According to MACE-MPA-0 (machine-learned potential), Mg3Ag2Ga9 (C2/m) has a volume of 18.8 Å³ per atom.